{"compound": "monoclinic tungsten(VI) oxide", "space_group": "No. 14", "system": "[010], [001] shear strain component = +1.5%", "method": "DFT (PBEsol)", "direction-averaged hole mass mh (harmonic mean) [m_e]": 1.800, "E_strain [meV atom⁻¹]": 2.049}
{"compound": "rhombohedral RbLaS2", "space_group": "No. 166", "method": "DFT-LDA", "direction-averaged hole mass mh (harmonic mean) [m_e]": 0.762}
{"compound": "tetragonal ScAgOSe", "space_group": "No. 129", "method": "PBEsol+SOC", "remark": "doubtful", "direction-averaged hole mass mh (harmonic mean) [m_e]": 0.388}
{"compound": "monoclinic Bi3SbS3", "space_group": "No. 11", "system": "(100) plane strained biaxially by -1%", "method": "r2SCAN meta-GGA", "direction-averaged hole mass mh (harmonic mean) [m_e]": 0.414, "E_strain [meV atom⁻¹]": 1.489, "average in-plane stress (tensile positive) [GPa]": -0.741}